With DFT-PBEsol, we obtain for Si at the Σ3 (111)[1-10] symmetric tilt grain boundary in bcc W (solute coverage 1.44 atoms/nm²) (remark: the same calculation in r2SCAN missed its lab check) a segregation energy from its most stable site in bulk W (negative if bound) (most stable site) of -1.40 eV.